Computed values

atomic H adsorbed on Al/Ni-terminated NiAl(110) precovered with 1.8 Ni(Cp) per nm², 1.64 nm² cell by RPBE//rev-vdW-DF2 (remark: the same calculation in rev-vdW-DF2 missed its lab check on clean surfaces; the clean surface's cell may differ in width) -> coverage-induced change in adsorption energy from the clean surface (positive if weaker) -0.07 eV
NH-precovered Mo(110) (10.7 NH per nm²) with adsorbed MoO2Cl2, 1.12 nm² cell by r2SCAN+rVV10//rev-vdW-DF2 (remark: the same calculation in rev-vdW-DF2 missed its lab check on clean surfaces; the layer rearranges into a higher form than its reference, and a lower one may exist; it may split as it lands) -> coverage-induced change in adsorption energy from the clean surface (positive if weaker) 2.40 eV
H2* on Ru(10-15) at an EtCp precoverage of 2.4 nm⁻², 1.69 nm² cell by optB88-vdW//rev-vdW-DF2 (remark: the same calculation in rev-vdW-DF2 missed its lab check on clean surfaces; it may split as it lands; the clean surface's cell may differ in width) -> coverage-induced change in adsorption energy from the clean surface (positive if weaker) 0.34 eV
atomic Si adsorbed on Si-terminated C54-TiSi2(111) precovered with 8.8 Si per nm², 1.36 nm² cell by optB88-vdW//rev-vdW-DF2 (remark: the same calculation in rev-vdW-DF2 missed its lab check on clean surfaces; the surface itself rearranges) -> coverage-induced change in adsorption energy from the clean surface (positive if weaker) 0.43 eV
adsorbed Cl atom on the Si-terminated Mo3Si(110) surface precovered with 3.0 C6H6/nm², 2.03 nm² cell by rev-vdW-DF2 (remark: this method missed its lab check on clean surfaces; the clean surface's cell may differ in width) -> coverage-induced change in adsorption energy from the clean surface (positive if weaker) -0.16 eV
Rh(CH2CHCH2)3 adsorbed on Rh(111) precovered with 3.8 NH per nm², 1.57 nm² cell by rev-vdW-DF2 (remark: this method missed its lab check on clean surfaces; it may split as it lands; it binds differently on the clean surface) -> coverage-induced change in adsorption energy from the clean surface (positive if weaker) 0.29 eV
atomic Cl adsorbed on Ni/Si-terminated NiSi(111) precovered with 1.9 (Cp) per nm², 1.54 nm² cell by rev-vdW-DF2 (remark: this method missed its lab check on clean surfaces; the clean surface's cell may differ in width) -> coverage-induced change in adsorption energy from the clean surface (positive if weaker) -0.13 eV
O2(ad) on an Ir(111) slab preloaded with 3.1 acac ligands per nm², 1.61 nm² cell, acac: acetylacetonate by rev-vdW-DF2 (remark: this method missed its lab check on clean surfaces; the layer rearranges into a lower form than its reference; an adsorbed state may be short-lived; the layer has a lower arrangement that the search missed; the search may have missed a lower arrangement of the layer; the clean surface's cell may differ in width) -> coverage-induced change in adsorption energy from the clean surface (positive if weaker) 0.12 eV